Simulation summary

AsTeSe2 (space group P1, no. 1) | r2SCAN + spin-orbit coupling | r2SCAN gap with the coupling 0.96 eV
CeAg3Cl7 (space group Cm, no. 8) | r2SCAN + spin-orbit coupling | r2SCAN gap with the coupling 0.29 eV
NaLi2IrCl6 (space group R3) | r2SCAN + spin-orbit coupling | r2SCAN gap with the coupling 2.33 eV
Cu4(NH3)(CN2)2 (space group P63mc, no. 186) | r2SCAN + spin-orbit coupling | r2SCAN gap with the coupling 2.06 eV
Na2SrV2O7 (space group R32, no. 155) | r2SCAN + spin-orbit coupling | r2SCAN gap with the coupling 3.96 eV
C5H4N2O4Zn (space group P21/c, no. 14) | r2SCAN + spin-orbit coupling | r2SCAN gap with the coupling 3.28 eV
Ag9GaSe6 (space group P213) | r2SCAN + spin-orbit coupling | r2SCAN gap with the coupling 0.19 eV
C24H20Br2O6 (space group P-1, no. 2) | r2SCAN + spin-orbit coupling | r2SCAN gap with the coupling 1.87 eV
Y3AgSnS7 (space group P63) | r2SCAN + spin-orbit coupling | r2SCAN gap with the coupling 1.91 eV
LiInAs (space group P-3m1, no. 164) | r2SCAN + spin-orbit coupling | r2SCAN gap with the coupling 0.25 eV
KTlMgBr4 (space group P21/m, no. 11) | r2SCAN + spin-orbit coupling | r2SCAN gap with the coupling 4.21 eV
Ca4GaNbO8 (space group P21/c, no. 14) | r2SCAN + spin-orbit coupling | r2SCAN gap with the coupling 3.90 eV
SnSb4Se7 (space group P-3m1) | r2SCAN + spin-orbit coupling | r2SCAN gap with the coupling 0.10 eV
C5H4N2O3S2 (space group P-1) | r2SCAN + spin-orbit coupling | r2SCAN gap with the coupling 2.30 eV
C6H7NS (space group Pc) | r2SCAN + spin-orbit coupling | r2SCAN gap with the coupling 2.95 eV
BaCrO4 (space group I41/a, no. 88) | r2SCAN + spin-orbit coupling | r2SCAN gap with the coupling 2.94 eV [experiment: BaCrO4 (Pnma): band gap = 2.6 eV]
Sn3(AsO4)F3 (space group R3, no. 146) | r2SCAN + spin-orbit coupling | r2SCAN gap with the coupling 3.98 eV
cinnabar (HgS) (space group P3221) | r2SCAN + spin-orbit coupling | r2SCAN gap with the coupling 1.64 eV [experiment: band gap = 2.1 eV (cinnabar (alpha), direct)]
LiGaI4 (space group P21/c, no. 14) | r2SCAN + spin-orbit coupling | r2SCAN gap with the coupling 2.50 eV
Cs3TeSe (space group P-6, no. 174) | r2SCAN + spin-orbit coupling | r2SCAN gap with the coupling 1.30 eV
PbZrO3 (space group R-3c) | r2SCAN + spin-orbit coupling | r2SCAN gap with the coupling 2.83 eV
C8H23AgN2O5 (space group P-1, no. 2) | r2SCAN + spin-orbit coupling | r2SCAN gap with the coupling 3.86 eV
Sn2P2O7 (space group C2/c) | r2SCAN + spin-orbit coupling | r2SCAN gap with the coupling 2.82 eV
CaMgSnF6 (space group P312, no. 149) | r2SCAN + spin-orbit coupling | r2SCAN gap with the coupling 4.44 eV